| Compound | Space group | System | Theory | Remark | Change in relaxed work of separation per Cd atom (bulk-to-surface segregation energy, negative if embrittling) [eV] | Change in relaxed work of separation ΔW_sep/W_sep,0 relative to the pure crystal [%] |
|---|---|---|---|---|---|---|
| Mo (molybdenum) | Im-3m, #229 | cleavage fracture on a (100) plane decorated with Cd_Mo substitutional defects, 2.52 Cd atoms/nm² (1 per 4 primitive surface cells), charge-neutral supercell, cleaved between atomic layers 1.58 Å apart | RPBE on rescaled r2SCAN geometries | the same calculation in r2SCAN missed its lab check; may be of another magnetic state | -3.09 | -20.6 |